Computed values

Q: What does r2SCAN shifted to the HSE06 gap + spin-orbit coupling give for tetragonal silver tetraiodomercurate?
A: The ordinary index n<sub>o</sub> at 589 nm (E ⊥ c) is 2.58 and the n (E ∥ c, λ = 589 nm) is 2.60.

Q: What does r2SCAN+rVV10 shifted to the HSE06 gap give for tetragonal SrHI (strontium hydride iodide) in #129?
A: The ordinary index n<sub>o</sub> at 589 nm (E ⊥ c) is 2.08 and the n (E ∥ c, λ = 589 nm) is 2.09.

Task: estimate the r2SCAN+rVV10 shifted to the HSE06 gap result for KNa2BiCl6 in R3.
Answer: ordinary index n<sub>o</sub> at 589 nm (E ⊥ c) 1.83 and n (E ∥ c, λ = 589 nm) 1.81

Task: estimate the r2SCAN+rVV10 shifted to the HSE06 gap result for trigonal TlPdInCl<sub>6</sub> in #149.
Answer: ordinary index n<sub>o</sub> at 589 nm (E ⊥ c) 2.02 and n (E ∥ c, λ = 589 nm) 2.05

Q: What does r2SCAN+rVV10 shifted to the HSE06 gap give for monoclinic CaSbCl<sub>6</sub> in #12?
A: The refractive index (589 nm, 29° from c) is 1.82, the refractive index at 589 nm for light polarized at 12° to a is 1.89 and the refractive index along the b axis at 589 nm is 2.05.

Task: estimate the r2SCAN+rVV10 shifted to the HSE06 gap result for monoclinic K<sub>2</sub>YAcTe<sub>4</sub> in #10.
Answer: n(589 nm, E ⊥ ab) 2.51, refractive index along the b axis at 589 nm 2.73 and RI at 589 nm (along a) 2.75

Task: estimate the r2SCAN shifted to the HSE06 gap result for monoclinic AcRuO<sub>4</sub>Cl in #12.
Answer: refractive index along the b axis at 589 nm 1.93, refractive index (589 nm, 35° from c) 2.14 and refractive index at 589 nm for light polarized at 49° to a 2.16

Task: estimate the r2SCAN+rVV10 shifted to the HSE06 gap result for BaS3 in Aea2.
Answer: RI at 589 nm (along a) 2.26, refractive index along the b axis at 589 nm 2.41 and n (E ∥ c, λ = 589 nm) 2.26